r2SCAN gives tetragonal ordered Hf0.75Zr0.25O2 (No. 121) a mean polar phonon of 62 meV and a mean phonon of 45 meV.
r2SCAN predicts that cubic Ba2ZrTiO6 (No. 225) has a mean polar phonon of 79 meV and a mean phonon of 37 meV.